Computed values

Calculations on the band of the Si-O stretch of OH bonded to Si (mixed with the motion of the slab's own bonds; the lower in wavenumber of 2 such; 5 modes per cell) on α-quartz SiO2(10-10) with 7.6 vicinal silanols per nm² (1.3 nm² cell) with r2SCAN+rVV10 (remark: such values missed their lab check in r2SCAN+rVV10) yield a lowest harmonic frequency in the band of 897 cm^-1 and a highest harmonic frequency in the band of 919 cm^-1.
With r2SCAN+rVV10, we obtain for the band of the bend of OH bonded to two Al (the 2nd highest in wavenumber of 3 such; 2 modes per cell) at the reacting site before the step O-H* + MoCl5 → O-MoCl4* + HCl on hydroxylated α-Al2O3(0001) with a bridging OH density of 15.3 nm⁻² (1.4 nm² cell) (remark: such values missed their lab check in r2SCAN+rVV10; less sure, as it couples to atoms that were held) a lowest harmonic frequency in the band of 802 cm^-1 and a highest harmonic frequency in the band of 814 cm^-1.
Calculations on the band of the antisymmetric C-H stretch of CH3 bonded to N (the lower in wavenumber of 2 such; 5 modes per cell) at the reacting site after the step Si-H* + HfCp(NMe2)3 → Si-Hf(C5H5)(NMe2)2* + HNMe2 on Si(100)-(2×1), with one H on each dimer atom (1.2 nm² cell) with r2SCAN+rVV10 (remark: the product may have lower forms) yield a lowest harmonic frequency in the band of 2977 cm^-1 and a highest harmonic frequency in the band of 3007 cm^-1.
With r2SCAN+rVV10, we obtain for the band of the antisymmetric C-H stretch of CH3 bonded to Si (6 modes per cell) at the reacting site after the step Si-H* + SiMe3(NMe2) → Si-SiMe3* + HNMe2 on dimerized 2×1 (100) surface of Si0.5Ge0.5 with one hydrogen atom chemisorbed on each dimer atom (1.2 nm² cell) (remark: one random arrangement of the alloy; the product may have lower forms) a lowest harmonic frequency in the band of 3083 cm^-1, a highest harmonic frequency in the band of 3110 cm^-1, a harmonic vibrational frequency for an electric field normal to the surface of 3086 cm^-1 and a band position (harmonic, electric vector parallel to the surface) of 3099 cm^-1.
With r2SCAN+rVV10, we obtain for the band of the antisymmetric Si-N stretch of NH bonded to two Si (mixed with the bend of NH bonded to two Si; motion of the slab's own bonds; 9 modes per cell) on β-Si3N4(0001) with NH2 and NH coverages of 6.0 and 6.0 nm⁻² (1.5 nm² cell) (remark: such values missed their lab check in r2SCAN+rVV10) a lowest harmonic frequency in the band of 940 cm^-1, a highest harmonic frequency in the band of 966 cm^-1, a harmonic vibrational frequency for an electric field normal to the surface of 940 cm^-1 and a band position (harmonic, electric vector parallel to the surface) of 953 cm^-1.
With r2SCAN+rVV10, we obtain for the band of the umbrella of CH3 bonded to N (mixed with the antisymmetric deformation of CH3 bonded to N; 2 modes per cell) at the reacting site after the step SiMe3(NMe2) → SiMe3* + NMe2* on bare monoclinic HfO2(-111) (1.3 nm² cell) (remark: such values missed their lab check in r2SCAN+rVV10; the product may have lower forms) a lowest harmonic frequency in the band of 1424 cm^-1 and a highest harmonic frequency in the band of 1448 cm^-1.
Calculations on the band of the antisymmetric deformation of CH3 bonded to N (the higher in wavenumber of 2 such; 2 modes per cell) at the reacting site after the step SiMe3(NMe2) → SiMe3* + NMe2* on bare AlN(10-10) (0.9 nm² cell) with r2SCAN+rVV10 (remark: the product may have lower forms) yield a lowest harmonic frequency in the band of 1480 cm^-1 and a highest harmonic frequency in the band of 1498 cm^-1.
With r2SCAN+rVV10, we obtain for the band of the O-H stretch of hydrogen-bonded OH bonded to two Sr and Ti (4 modes per cell) on hydroxylated tetragonal SrTiO3(001), SrO-ended, with 3.3 OH that bridge two Sr and 3.3 lattice OH per nm² (1.2 nm² cell) (remark: such values missed their lab check in r2SCAN+rVV10; the real surface's full reconstruction is left out) a lowest harmonic frequency in the band of 2767 cm^-1 and a highest harmonic frequency in the band of 2787 cm^-1.